With LDA, we obtain for a neutral Sn vacancy in SnGeO2 (P4/nmm) (32-atom cell) a theoretical max. energy gap near EF of 0.863 eV and a theoretical energy of the lowest unoccupied state relative to the highest occupied state of 0.000 eV.

With PBEsol, we obtain for neutral lithium at an interstitial site (Liᵢ) in Ga₂Al₂N₃P (No. 156) (32-atom supercell) a largest displacement of a host atom of 0.223 angstrom.

Calculations on Te₃SeO₁₂ (No. 2) with MACE-MPA-0+D3(BJ) (machine-learned potential) yield a polycrystalline shear wave velocity of 3.860 km/s and a θD^el of 560.9 K.

Calculations on a neutral lithium-site vacancy (VLi) (next to 8 Li) in lithium arsenide (No. 225) (64-atom supercell) with HSEsol (remark: doubtful) yield a net magnetic moment of the simulation cell (spin only) of 1 μ_B.